First-principles data

[r2SCAN+rVV10] B₂Nb₃ (space group No. 127), magnesium incorporated on the niobium sublattice (MgNb) (12-fold site), sublattice concentration 1/18: density of states within about 0.4 eV of the Fermi level = 0.325 states/eV per atom
[LDA] CoFe₂Pt₃ (space group No. 123), nickel incorporated on the iron sublattice (NiFe) (site 2 of 2), 12.5% Ni-doped: density of states within about 0.4 eV of the Fermi level = 1.113 states/eV per atom, spin polarisation near the Fermi level = -40.55 %, net spin moment of the cell = 32.09 μB, largest spin moment on one atom = 2.988 μB
[rev-vdW-DF2] AlHfNiPd (space group No. 164): density of states within about 0.4 eV of the Fermi level = 0.524 states/eV per atom
[HSE06] Al₂GaY₈ (space group No. 2): density of states within about 0.4 eV of the Fermi level = 0.770 states/eV per atom
[rVV10] Ge₂P₂Sr (space group No. 166), silicon incorporated on the phosphorus sublattice (SiP), sublattice concentration 1/14: density of states within about 0.4 eV of the Fermi level = 0.123 states/eV per atom
[vdW-DF2] YRu4P2 (space group P42/mnm), Cu substituting for Ru, 1 in 16: density of states within about 0.4 eV of the Fermi level = 0.762 states/eV per atom
[PBEsol] SnSeTe (space group Pnma), Sb substituting for Sn, 1 in 8: density of states within about 0.4 eV of the Fermi level = 0.351 states/eV per atom
[SCAN+rVV10] CrIr2Rh (space group I-4m2): density of states within about 0.4 eV of the Fermi level = 0.861 states/eV per atom, spin polarisation near the Fermi level = 19.18 %, largest spin moment on one atom = 2.227 μB